Calculated properties

A substitutional rhenium impurity at the indium site (Re_In) in delafossite CuInO₂ (R3̄m) (substitution level 1/7) was studied in DFT-PBEsol (remark: doubtful: the moment doesn't fit the electron count, so bands are partly filled on this k-mesh), where its cell spin magnetic moment equals 2.839 μB and its highest spin magnetic moment among all atomic sites equals 1.575 μB.

A neutral scandium vacancy defect (v_Sc) (site 2 of 2) in monoclinic Sc₂In₃Ga₃N₈ (Cm) (supercell of 32 atoms) was studied in DFT-PBEsol (remark: doubtful: the cell, or its vacuum, may be too small for this result), where its cell spin magnetic moment equals 1 μB and its highest spin magnetic moment among all atomic sites equals 0.523 μB.

Within HSE12s, a neutral Cu vacancy in CuFe2S3 (Pnma) (24-atom cell) is found to have a cell spin magnetic moment of 15 μB and a highest spin magnetic moment among all atomic sites of 2.900 μB.

A substitutional lutetium impurity at the barium site (Lu_Ba) in NiAs-type BaO (P6₃/mmc) (substitution level 1/18) was studied in DFT-HSE06 (remark: doubtful), where its cell spin magnetic moment equals 1 μB.

A substitutional copper impurity at the manganese site (Cu_Mn) in tetragonal CsLiMnTe₂ (I4̄m2) (substitution level 1/5) was studied in r²SCAN+rVV10 (remark: not the ground state), where its cell spin magnetic moment equals 19 μB and its highest spin magnetic moment among all atomic sites equals 4.454 μB.

A substitutional magnesium impurity at the lutetium site (Mg_Lu) in scheelite-type LuPO₄ (substitution level 1/4) was studied in MS1, where its cell spin magnetic moment equals 1 μB and its highest spin magnetic moment among all atomic sites equals 0.099 μB.

A substitutional cadmium impurity at the sodium site (Cd_Na) (site 1 of 2) in rhombohedral Na₂LiIrCl₆ (R3) (substitution level 1/8) was studied in DFT-r2SCAN, where its cell spin magnetic moment equals 1 μB and its highest spin magnetic moment among all atomic sites equals 0.196 μB.

Within DFT-r2SCAN, a substitutional magnesium impurity at the lithium site (Mg_Li) in monoclinic Na₂Li₂RuO₄ (C2/m) (substitution level 1/6) (remark: not the ground state) is found to have a cell spin magnetic moment of 5 μB and a highest spin magnetic moment among all atomic sites of 1.086 μB.

Within DFT-r2SCAN, a substitutional nickel impurity at the silver site (Ni_Ag) in tetragonal AgInSe₂ (substitution level 1/8) is found to have a cell spin magnetic moment of 1.076 μB and a highest spin magnetic moment among all atomic sites of 0.934 μB.

Within PBEsol+D3, a substitutional lead impurity at the phosphorus site (Pb_P) (4-fold site) in triclinic Sr₂Zn₂P₃ (P1̄) (substitution level 1/12) (remark: doubtful) is found to have a cell spin magnetic moment of 0.201 μB and a highest spin magnetic moment among all atomic sites of 0.058 μB.

A substitutional manganese impurity at the zinc site (Mn_Zn) (site 4 of 5) in monoclinic CdZn₅O₆ (Pm) (substitution level 1/10) was studied in DFT (LDA), where its cell spin magnetic moment equals 4.906 μB and its highest spin magnetic moment among all atomic sites equals 4.503 μB.

A neutral interstitial hydrogen atom (Hᵢ) in monoclinic BaTiF₅ (C2/c) (supercell of 42 atoms) was studied in r²SCAN+D3(BJ), where its cell spin magnetic moment equals 5 μB and its highest spin magnetic moment among all atomic sites equals 0.741 μB.

A substitutional manganese impurity at the titanium site (Mn_Ti) in orthorhombic TiPdSi (Pnma) (doped with 25% manganese) was studied in MS0 (remark: doubtful: the moment doesn't fit the electron count, so bands are partly filled on this k-mesh), where its cell spin magnetic moment equals 3.552 μB and its highest spin magnetic moment among all atomic sites equals 3.825 μB.

Within DFT-r2SCAN, a substitutional lead impurity at the bismuth site (Pb_Bi) (site 1 of 2) in rhombohedral MgBiO₃ (R3) (doped with 25% lead) is found to have a cell spin magnetic moment of 1 μB and a highest spin magnetic moment among all atomic sites of 0.190 μB.

Within r²SCAN+D3(BJ), a neutral sulfur vacancy defect (v_S) (site 8 of 8) in a sheet of HfZr₂TiS₈ (supercell of 36 atoms) is found to have a cell spin magnetic moment of 2 μB and a highest spin magnetic moment among all atomic sites of 0.520 μB.

Within r²SCAN+D3(BJ), a substitutional vanadium impurity at the platinum site in 1T-PtS₂ (doped with 25% vanadium) (remark: doubtful: the moment doesn't fit the electron count, so bands are partly filled on this k-mesh) is found to have a cell spin magnetic moment of 1.284 μB and a highest spin magnetic moment among all atomic sites of 1.455 μB.

Within r²SCAN+rVV10, a substitutional silicon impurity at the antimony site (Si_Sb) (site 4 of 5) in trigonal InSb₅Te₉ (P3m1) (doped with 6.67% silicon) (remark: doubtful: the moment doesn't fit the electron count, so bands are partly filled on this k-mesh) is found to have a cell spin magnetic moment of 0.723 μB and a highest spin magnetic moment among all atomic sites of 0.102 μB.

A substitutional hydrogen impurity at the oxygen site (H_O) (next to 1 Fe and 1 Hf) in orthorhombic PbFe₂HfO₆ (Amm2) (doped with 16.7% hydrogen) was studied in PBEsol+U (remark: not the ground state), where its cell spin magnetic moment equals 9 μB and its highest spin magnetic moment among all atomic sites equals 4.222 μB.

A substitutional cobalt impurity at the nickel site (Co_Ni) in rhombohedral CdNiC₂O₆ (R3̄) (substitution level 1/7) was studied in LDA+U, where its cell spin magnetic moment equals 15 μB and its highest spin magnetic moment among all atomic sites equals 2.690 μB.

Within DFT-r2SCAN, a substitutional niobium impurity at the hafnium site (Nb_Hf) (site 1 of 2) in orthorhombic Hf₂GeSiO₈ (Cmm2) (substitution level 1/8) is found to have a cell spin magnetic moment of 1 μB and a highest spin magnetic moment among all atomic sites of 0.427 μB.

A substitutional zinc impurity at the gallium site (Zn_Ga) in tetragonal Ni₂GaO₄ (I4₁/amd) (substitution level 1/4) was studied in sX-LDA, where its cell spin magnetic moment equals 11 μB and its highest spin magnetic moment among all atomic sites equals 1.751 μB.

A neutral magnesium vacancy defect (Va_Mg) (site 3 of 3) in monoclinic Mg₅VO₆ (C2/m) (supercell of 36 atoms) was studied in DFT-PBEsol, where its cell spin magnetic moment equals 7 μB and its highest spin magnetic moment among all atomic sites equals 1.843 μB.

Within vdW-DF2, a substitutional zinc impurity at the gallium site (Zn_Ga) (site 2 of 2) in rhombohedral In₃GaO₆ (R3̄) (substitution level 1/4) is found to have a cell spin magnetic moment of 0.999 μB and a highest spin magnetic moment among all atomic sites of 0.084 μB.

Within DFT-PBEsol, Mg2Ac4Ni2O11N (Pm) (close pair) (remark: doubtful: the moment doesn't fit the electron count, so bands are partly filled on this k-mesh) is found to have a cell spin magnetic moment of 1.851 μB and a highest spin magnetic moment among all atomic sites of 0.268 μB.